Computed values

Crystal & Symmetry & System & Functional & A(¹³C) principal value (smallest in magnitude) [MHz] & ¹³C hyperfine tensor eigenvalue with the second-largest absolute value [MHz] & Largest-magnitude principal value of the ¹³C hyperfine tensor [MHz] & Core contribution to A_iso(¹³C) [MHz] \\
\hline
4H-CSi & P63mc, no. 186 & Hg(Si) defect, 4H polytype, charge +1, spin 3/2, on the hexagonal site of Si, about C3v symmetry, nucleus: C with 4 Si at 1.88 to 1.89 Å, 2.87 Å from the atom with the most spin, mean of 6 alike & DFT-HSE06 & 1.70 & 1.83 & 8.12 & -2.33 \\
diamond (C) & - & Mg(C)-S(C) associate, charge +1, spin 1/2, about C3v symmetry, nucleus: C with 3 C at 1.47 to 1.59 Å and 1 Mg at 1.82 Å, with the most spin, mean of 3 alike & DFT-HSE06 & 16.3 & 16.5 & 85.2 & -26.7 \\
ZB InP & - & C(P)-P(In) associate, charge 0, spin 1/2, about Cs symmetry, nucleus: C with 1 P at 1.79 Å and 3 In at 2.32 to 2.35 Å, part of the defect, 3.82 Å from the atom with the most spin & DFT-HSE06 & 56.9 & 57.6 & 71.8 & -2.96 \\
monoclinic HfO2 & P21/c & C on O's site next to Mg on Hf's site, charge +1, spin 1/2, on the O site with 3 Hf at a mean 2.08 Å, about C1 symmetry, nucleus: C with 2 O at 1.41 to 1.43 Å, 1 Mg at 2.16 Å and 2 Hf at 2.40 to 2.66 Å, part of the defect and with the most spin & DFT-HSE06 & 18.2 & 21.2 & 224 & -76.3 \\
beta-N4Si3 & - & C(Si)-Ti(Si) associate, charge -3, spin 1/2, about C1 symmetry, nucleus: C with 3 N at 1.43 to 1.51 Å and 1 Si at 1.88 Å, part of the defect, 3.12 Å from the atom with the most spin & DFT-HSE06 & 2.02 & 2.17 & 3.74 & 0.10 \\